## gas-phase oxidative addition of CH4 to Rh(Me-amd)(CO)2 to give RhH(Me-amd)(CH3)(CO)2, Me-amd: N,N'-dimethylacetamidinate
PBE0-D3(BJ)//ωB97X-D3(BJ) results
remark: the same calculation in ωB97M-V missed its lab check on transition metals' reaction enthalpies
enthalpy change from reactants to products at 298 K: 104.7 kJ/mol

## a shorted capacitor of wurtzite Ga0.67Sc0.33N (0001) between Re(0001) electrodes, 8 cation planes thick, ordered alloy with zigzag chains of the rarer cation, hcp Re strained to fit the film, single domain
LDA on r²SCAN+rVV10 geometries results
remark: not checked against measurements; an interface reacted
electric field in the film perpendicular to the interfaces (positive in the polarisation direction): 0.6 MV/cm

## Ge dangling bond with mixed back-bonding (two Si, one Ge) near SiO2-covered relaxed Si0.25Ge0.75(001), 0.9 Å into the Si0.25Ge0.75 from interface 1, total charge 0, reaction: Ge• + HCl → Ge-Cl + H
LC-ωPBE results
remark: one path at one site in one model; not checked against measurements
reaction energy ΔE_r with non-interacting reactants and non-interacting products: 1.00 eV

## (CH3)3CNH2 on rhodium(111) with a Me-amd precoverage of 2.5 per nm², 1.57 nm² cell, Me-amd: N,N'-dimethylacetamidinate
rev-vdW-DF2 results
Bader net charge Q_ads: 0.13 e
ΔΦ (after minus before adsorption): -0.16 eV
largest harmonic frequency of the adsorbed species: 3331 cm^-1

## reaction Ni(CH2CHCH2)(Cp)* → Ni(CH2CHCH2)* + (Cp)* on Ni-terminated δ-Ni2Si(100) (axes b < a < c) precovered with 4.8 I per nm², 1.05 nm² cell
r²SCAN+rVV10//rev-vdW-DF2 results
remark: the same calculation in rev-vdW-DF2 missed its lab check on clean surfaces' barriers; the layer rearranges into a higher form than its reference, and a lower one may exist
reaction barrier measured from the adsorbed reactant: 1.01 eV
transition-state energy referenced to the vapor-phase reactant: 0.02 eV

## cubic yttria, Mn substitutional on Y, charge -1, spin 5/2, on the Y site with 6 O at a mean 2.28 Å, about S6 symmetry, nucleus: Mn with 6 O at 2.30 Å, part of the defect and with the most spin
r²SCAN on HSE06 geometries results
remark: not checked against measurements
e²Qq/h (⁵⁵Mn): 28.6 MHz

## polar Pca2_1 Hf0.5Zr0.5O2(001) slab between the Ti faces of two TiN(111) electrodes shorted together, 8 cation planes thick, ordered alloy, rock-salt TiN strained to fit the film, abrupt single-domain model, polarization counted from cubic fluorite, with 1/2 O removed and 1/2 F added for each outermost cation at its top interface
r²SCAN+rVV10 results
remark: not checked against measurements; such voltages were far off in lab checks, mostly with the wrong sign
V_bi at D = 0 (top electron barrier minus bottom): 0.20 V

## vacuum-separated HfO2 (100) slab containing 6 cation planes and constructed from the antipolar orthorhombic structure (space group Pbca), indexed on a 10.0 × 5.2 × 5.0 Å cell, with 2 H2O taken up on each face per 26 Å² cell
one-shot HSE06 on r²SCAN+rVV10 orbitals and geometries results
remark: the same calculation in r2SCAN+rVV10 missed its lab check; the bare film is only metastable
adsorption energy per H2O relative to the bare film (negative if favorable): -1.631 eV

## (0001) surface of α-Al2O3, hydroxylated with 15.3 bridging OH per nm², reaction O-H* + AlH3(NMe3) → O-AlH2(NMe3)* + H2 (first ligand exchange), 1.37 nm² cell
r²SCAN+rVV10 results
change in zero-point energy from the adsorbed initial state to the transition state: -0.09 eV
zero-point correction to E_TS − E(separated reactants): -0.04 eV
vibrational zero-point contribution to the adsorption energy ΔE_ads in the pre-reaction complex: 0.04 eV
ΔZPVE from isolated reactants to isolated products: -0.17 eV

## anatase TiO2 with 1 Y for Ti and 1 interstitial Li in 16 formula units, lowest arrangement found, stress-free, space group P1, the ideal anatase cell's axes a ≤ b
LDA results
remark: the same calculation in r2SCAN+rVV10 missed its lab check; the cell is polar, so this may be a frozen ferroelectric's response
a-axis soft-mode frequency: 238 cm^-1
soft TO mode frequency for E ∥ b: 58 cm^-1
wavenumber of the soft transverse optical phonon polarised along c: 306 cm^-1
a-axis soft-mode contribution normalized to the a-axis ionic dielectric constant: 0.51
soft-mode fraction of the ionic dielectric constant along b: 0.10
soft-mode fraction of the ionic dielectric tensor component ε_ion,cc: 0.18

## amorphous multicomponent oxide with In, Ga and Zn cations in a mole ratio of 5:1:3, metal with a share of the trapped electrons at interstitial H (charge -1; with two electrons trapped on metals)
r²SCAN ΔSCF results
remark: not checked against measurements; a learned potential made the glass; without the cell's charged background, about 0.2 eV higher per unit of positive charge; most sites may ionize in a larger cell; most sites include a lasting rearrangement of the glass; most sites are probably less stable than at charge +1
mean Zn 2p core-level binding-energy shift over 7 Zn sites (relative to the Zn mean in the defect-free film): -0.02 eV
min. ΔBE(Zn 2p) (7 Zn sites, vs. mean Zn BE of the defect-free film): -0.09 eV
E_b(Zn 2p, highest of 7 Zn sites) − E_b(Zn 2p, defect-free film mean): 0.12 eV

## amorphous Ga-Zn mixed oxide with a molar Ga-to-Zn ratio of 5:1, O atom (bonded to 3 Ga; 2.76 Å from the defect) at an O vacancy holding one H (charge -1; as H on metal; the missing O was bonded to 3 Ga and 1 Zn; nearest metals Ga at 1.6 Å, Ga at 1.7 Å, Ga at 2.3 Å, Zn at 2.6 Å and Ga at 3.4 Å)
HSE06 on r²SCAN geometries results
remark: such values missed their lab check; a learned potential made the glass; metals trap two of the electrons
nuclear quadrupole coupling constant C_Q of ¹⁷O: 6.15 MHz